DFT results

With vdW-DF2, we obtain for Ga<sub>4</sub>NAsSb<sub>2</sub> (space group P3m1, #156) a theoretical band gap of 0.00 eV.
With GGA-PBEsol, we obtain for Zr3NbIn2C2 (space group P3m1) a theoretical band gap of 0.00 eV.
Calculations on RuZrTaN2 (space group R3m) with GGA-PBEsol yield a theoretical band gap of 0.00 eV.
Calculations on C<sub>14</sub>H<sub>12</sub>O<sub>8</sub>S<sub>4</sub> (space group P-1, #2) with DFT-LDA yield a theoretical band gap of 0.70 eV.
Calculations on a 2D slab of indium(III) bromide with WC yield a theoretical band gap of 2.99 eV.
With HSE, we obtain for Y2AsSb (space group P3m1) (at 3 GPa) a theoretical band gap of 0.00 eV.
Calculations on MgHg<sub>3</sub>S<sub>4</sub> (magnesium mercury sulfide) (space group R3m, #160) ((11-20) plane strained biaxially by +4.5%) with PBE0-1/3 yield a theoretical band gap of 1.83 eV.
With GLLB-SC, we obtain for barium zincate (space group P3<sub>1</sub>21, #152) (under uniaxial strain of +1% in the [0001] direction) a theoretical band gap of 4.73 eV.
With DFT-LDA, we obtain for the Li-Nb-Co-Al compound LiNbCoAl (space group F-43m, #216) (uniaxial ε_[110] = -2.4%, ε<sub>⊥</sub> = 0) a theoretical band gap of 0.41 eV.
Calculations on a sheet of Hf4Se3Te5 (-0.75% biaxial strain in its plane) with r²SCAN (remark: doubtful: the gap is so narrow that the bands may be crossed or inverted) yield a theoretical band gap of 0.07 eV.
With HSE, we obtain for chromium(II) diphosphate (space group P2<sub>1</sub>/c, #14) a theoretical band gap of 3.90 eV.
Calculations on sodium hexafluorotantalate (space group Fm-3m, #225) with DD-r2SCANH yield a theoretical band gap of 13.08 eV.